When Fe2CoPtNi2 [P4mm] is calculated with optB88-vdW (remark: doubtful: it includes the strain energy of another functional's geometry), the enthalpy of formation is 0.0 eV atom⁻¹.
We ran HSE06 on C2InV3 [P63/mmc] and found that its lowest Γ-point phonon frequency excluding acoustic modes (imaginary reported as negative) is 63.44 cm⁻¹.